Computed values

| formula | symmetry | system | functional | computed energy gap [eV] |
|---|---|---|---|---|
| Er2Zr2O7 | C2/m | - | hybrid DFT (HSE06) | 5.7 |
| tetragonal LaZnRhGe<sub>2</sub> | I-4m2 | - | hybrid DFT (HSE06) | 0.0 |
| Mg6Ir2Ag | P-3m1 | (11-20) surface, 9.1 Å film | DFT (LDA) | 0.0 |
| monoclinic LaCoC<sub>2</sub> | Cc | - | DFT-PBEsol | 0.0 |
| trigonal Pd<sub>2</sub>NiTe<sub>6</sub> | P-31m | - | HSEsol | 0.0 |
| La3ZnN | R-3c | - | hybrid DFT (HSE06) | 0.0 |
| monoclinic Sc<sub>2</sub>Rh<sub>4</sub>ZnIn | C2/m | - | HISS | 0.0 |
| trigonal Mn<sub>2</sub>Rh<sub>3</sub>Sb | P-3m1 | (11-20) surface plane, d<sub>slab</sub> = 8.7 Å | HSEsol | 0.0 |
| iron metagermanate clinopyroxene | C2/c | - | r²SCAN-L | 0.0 |
| orthorhombic MgYHgIn | Imm2 | - | DFT (LDA) | 0.0 |
| VNi | - | (110) film, about 9 Å thick ({100} on the underlying cubic axes), with Pt for the outermost Ni | TASK | 0.0 |
| Ti4SiC2S | P-6m2 | - | hybrid DFT (HSE06) | 0.0 |
| orthorhombic VPt<sub>2</sub>Pd<sub>6</sub> | Fmmm | - | DFT-PBEsol | 0.0 |
| Ag3Al | R-3m | - | DFT (r2SCAN) | 0.0 |
| Zr3Pd4Sb2As2 | I-42m | - | PBEsol+DMFT | 0.4 |
| orthorhombic Mg<sub>3</sub>Au<sub>2</sub>Zn<sub>2</sub> | Cmmm | (1 1 0) surface plane, d<sub>slab</sub> = 11.9 Å | hybrid DFT (HSE06) | 0.0 |
| V4Al5 | I4/mmm | - | r²SCAN+rVV10 | 0.0 |
| tetragonal Ti<sub>6</sub>Rh<sub>8</sub>NiPd | I4/mmm | - | OFR2 | 0.0 |
| hexagonal YTlSeTe | P-6m2 | (11-20) surface plane, d<sub>slab</sub> = 6.3 Å | HSEsol | 2.0 |
| La2I5 | P21/m | - | hybrid DFT (HSE06) | 0.0 |
| MgCd2SSe2 | Immm | - | hybrid DFT (HSE06) | 1.1 |
| orthorhombic CdGaNO | Pca2<sub>1</sub> | (1 0 0) surface plane, d<sub>slab</sub> = 11.6 Å | DFT (r2SCAN) | 1.0 |
| orthorhombic IrGeP | Pmn2<sub>1</sub> | (0 1 0) surface plane, d<sub>slab</sub> = 10.8 Å | GAM | 0.0 |
| orthorhombic LaBiO<sub>2</sub>IBr | Imm2 | - | GW (G0W0 from r²SCAN) | 3.2 |